According to optB88-vdW, C₃H₆N₆O₅ (P2₁/c) (P = 6 GPa) has an electron effective mass m* of 4.86 mₑ.
At the AM05 level, MnNaKH₆ (P4/nmm) shows an electron effective mass m* of 2.17 mₑ.
At the r2SCAN level, AgBaAsO₄ (P-42c) shows an electron effective mass m* of 0.48 mₑ.
According to LDA, NaBrF (I4/mmm) (lattice fixed to that of NaClF) has an electron effective mass m* of 0.60 mₑ.
At the r2SCAN level, Al₄CdSbAs₃Se (Pm) (+0.75% (100) biaxial strain) shows an electron effective mass m* of 0.13 mₑ.
At the M06-SX level, SnRhTiLi (F-43m) (lattice fixed to that of LiZrRhSn) shows an electron effective mass m* of 4.38 mₑ.
At the r2SCAN level, Mg₅CaAs₄ (P-3m1) (+1% (0001) biaxial strain) shows an electron effective mass m* of 0.38 mₑ.
At the TASK level, BiLiO₂ (P6₃/mmc) shows an electron effective mass m* of 0.45 mₑ.
At the PBEsol level, ordered In₀.₂₅Al₀.₇₅P₀.₇₅Sb₀.₂₅ (Pmm2) (+2% uniaxial deformation along [001]) shows an electron effective mass m* of 0.30 mₑ.
According to PBEsol, Cd₂SrK₂Te₄ (C2/m) (-1.6% (010) biaxial strain) has an electron effective mass m* of 0.18 mₑ.
At the LDA level, 2H-strontium nickelate shows an electron effective mass m* of 1.24 mₑ.
At the r²SCAN+D3(BJ)-ATM level, PtLa₄O₈ (Cmmm) (P = 6 GPa) shows an electron effective mass m* of 0.57 mₑ.
According to r2SCAN, TaLuSe₄ (P2/c) (shear strain of +5.4% between the [001] and [010] directions) has an electron effective mass m* of 1.27 mₑ.
At the TASK level, Cs2KRbMg2Cd2Sb4 (Fmm2) (+2.4% uniaxial strain along [100]) shows an electron effective mass m* of 0.23 mₑ.
At the r2SCAN level, Pb3ZrTiSnO9 (Cm) (-1.5% biaxial strain in the (010) plane) shows an electron effective mass m* of 0.47 mₑ.
According to PBEsol, CuInCaS₃ (Cmcm) has an electron effective mass m* of 0.58 mₑ.